Simulation summary

compound, symmetry, functional, remark, result
Y2Ir2Zn, #71, DFT (r2SCAN), -, 11 component of the elastic stiffness tensor in Voigt notation 186 GPa; 12 component of the elastic stiffness tensor in Voigt notation 118 GPa; 13 component of the elastic stiffness tensor in Voigt notation 89.1 GPa; 22 component of the elastic stiffness tensor in Voigt notation 227 GPa; 23 component of the elastic stiffness tensor in Voigt notation 68.5 GPa; 33 component of the elastic stiffness tensor in Voigt notation 199 GPa
La2Si2O7, C2/m, DFT (r2SCAN), elastically unstable, 11 component of the elastic stiffness tensor in Voigt notation 267 GPa; 12 component of the elastic stiffness tensor in Voigt notation 84.1 GPa; 13 component of the elastic stiffness tensor in Voigt notation 93.0 GPa; 22 component of the elastic stiffness tensor in Voigt notation 157 GPa; 23 component of the elastic stiffness tensor in Voigt notation 98.4 GPa; 33 component of the elastic stiffness tensor in Voigt notation 145 GPa
CaAl2SiO6, #5, DFT (r2SCAN), -, 44 component of the elastic stiffness tensor in Voigt notation 105 GPa; 55 component of the elastic stiffness tensor in Voigt notation 74.5 GPa; 66 component of the elastic stiffness tensor in Voigt notation 91.2 GPa; 15 component of the elastic stiffness tensor in Voigt notation 25.6 GPa; 25 component of the elastic stiffness tensor in Voigt notation 21.3 GPa; 35 component of the elastic stiffness tensor in Voigt notation 6.9 GPa
La2MgNi3Ge4, #115, DFT (r2SCAN), -, 11 component of the elastic stiffness tensor in Voigt notation 180 GPa; 12 component of the elastic stiffness tensor in Voigt notation 50.8 GPa; 13 component of the elastic stiffness tensor in Voigt notation 76.8 GPa; 33 component of the elastic stiffness tensor in Voigt notation 154 GPa; 44 component of the elastic stiffness tensor in Voigt notation 70.5 GPa; 66 component of the elastic stiffness tensor in Voigt notation 47.8 GPa
Ta3W(PO4)6, #146, r2SCAN+U, -, 11 component of the elastic stiffness tensor in Voigt notation 130 GPa; 12 component of the elastic stiffness tensor in Voigt notation 31.3 GPa; 13 component of the elastic stiffness tensor in Voigt notation 48.5 GPa; 33 component of the elastic stiffness tensor in Voigt notation 71.9 GPa; 44 component of the elastic stiffness tensor in Voigt notation 57.2 GPa; 14 component of the elastic stiffness tensor in Voigt notation -15.1 GPa
Zr3Ti3GaSb2, P-62m, DFT (r2SCAN), -, 11 component of the elastic stiffness tensor in Voigt notation 217 GPa; 12 component of the elastic stiffness tensor in Voigt notation 79.6 GPa; 13 component of the elastic stiffness tensor in Voigt notation 84.5 GPa; 33 component of the elastic stiffness tensor in Voigt notation 179 GPa; 44 component of the elastic stiffness tensor in Voigt notation 83.3 GPa
YHf3Rh4, #166, DFT (r2SCAN), -, 11 component of the elastic stiffness tensor in Voigt notation 240 GPa; 12 component of the elastic stiffness tensor in Voigt notation 125 GPa; 13 component of the elastic stiffness tensor in Voigt notation 94.9 GPa; 33 component of the elastic stiffness tensor in Voigt notation 116 GPa; 44 component of the elastic stiffness tensor in Voigt notation 50.2 GPa; 14 component of the elastic stiffness tensor in Voigt notation 3.4 GPa
Mg31NiO32, #221, r2SCAN+U, -, 11 component of the elastic stiffness tensor in Voigt notation 314 GPa; 12 component of the elastic stiffness tensor in Voigt notation 95.4 GPa; 44 component of the elastic stiffness tensor in Voigt notation 154 GPa
Ba5Ta2O9(O2), #15, DFT (r2SCAN), -, 44 component of the elastic stiffness tensor in Voigt notation 35.7 GPa; 55 component of the elastic stiffness tensor in Voigt notation 39.9 GPa; 66 component of the elastic stiffness tensor in Voigt notation 36.0 GPa; 15 component of the elastic stiffness tensor in Voigt notation 15.6 GPa; 25 component of the elastic stiffness tensor in Voigt notation 6.4 GPa; 35 component of the elastic stiffness tensor in Voigt notation -0.5 GPa
PbMoO3(SeO3), P-1, DFT (r2SCAN), -, 45 component of the elastic stiffness tensor in Voigt notation 1.7 GPa; 46 component of the elastic stiffness tensor in Voigt notation -4.7 GPa; 56 component of the elastic stiffness tensor in Voigt notation -1.7 GPa
ScGaAl, #194, DFT (r2SCAN), -, 11 component of the elastic stiffness tensor in Voigt notation 195 GPa; 12 component of the elastic stiffness tensor in Voigt notation 54.0 GPa; 13 component of the elastic stiffness tensor in Voigt notation 53.8 GPa; 33 component of the elastic stiffness tensor in Voigt notation 126 GPa; 44 component of the elastic stiffness tensor in Voigt notation 85.4 GPa
GeSbTe3, #11, r2SCAN+rVV10, -, 46 component of the elastic stiffness tensor in Voigt notation 1.3 GPa
Hf3SnB, #63, DFT (r2SCAN), -, 11 component of the elastic stiffness tensor in Voigt notation 226 GPa; 12 component of the elastic stiffness tensor in Voigt notation 93.3 GPa; 13 component of the elastic stiffness tensor in Voigt notation 80.9 GPa; 22 component of the elastic stiffness tensor in Voigt notation 180 GPa; 23 component of the elastic stiffness tensor in Voigt notation 78.3 GPa; 33 component of the elastic stiffness tensor in Voigt notation 289 GPa
YPSe3S, #2, r2SCAN+rVV10, -, 45 component of the elastic stiffness tensor in Voigt notation 2.5 GPa; 46 component of the elastic stiffness tensor in Voigt notation -2.4 GPa; 56 component of the elastic stiffness tensor in Voigt notation 0.9 GPa
Ti3NbSb, #2, DFT (r2SCAN), -, 44 component of the elastic stiffness tensor in Voigt notation 61.6 GPa; 55 component of the elastic stiffness tensor in Voigt notation 58.8 GPa; 66 component of the elastic stiffness tensor in Voigt notation 36.6 GPa; 14 component of the elastic stiffness tensor in Voigt notation 15.9 GPa; 15 component of the elastic stiffness tensor in Voigt notation 13.6 GPa; 16 component of the elastic stiffness tensor in Voigt notation -13.0 GPa
Ta2Co3Ir3, Pmmm, DFT (r2SCAN), -, 44 component of the elastic stiffness tensor in Voigt notation 179 GPa; 55 component of the elastic stiffness tensor in Voigt notation 186 GPa; 66 component of the elastic stiffness tensor in Voigt notation 207 GPa